DFT results

Cu3N (Pm-3m), Zn on Cu's site | DD-RSH-CAM | charge-state transition level (+1/0) referenced to the VBM: 1.26 eV | charge-state transition level (+1/0) under the CBM: 0.02 eV